Compound  Space group  System  Functional  Remark  Highest phonon wavenumber at q = 0 (without LO–TO splitting) [1/cm]
ScGa3N3As  P3m1  -  DFT (r2SCAN)  without LO-TO splitting  634
B2 RuAl  -  -  vdW-DF3-opt2  without LO-TO splitting  314
PtSiS  Pca21  -  SevenNet-0+D3(BJ) (machine-learned potential)  without LO-TO splitting  417
HfRu2In  Fm-3m  -  PET-OMat-S (machine-learned potential)  without LO-TO splitting  186
full-Heusler YPd₂Sn  -  at 7.5 GPa  HSEsol  without LO-TO splitting  195
InGaAl2P4  P-42m  +2.4% uniaxial strain along [001], other dimensions held  GFN1-xTB (tight binding)  without LO-TO splitting  351
BaZnCd3  I4mm  -  DFT (r2SCAN)  without LO-TO splitting  129
Ba₃Sc₂Cu₂O₅Se₂  I4/mmm  -  DFT (PBEsol)  without LO-TO splitting  713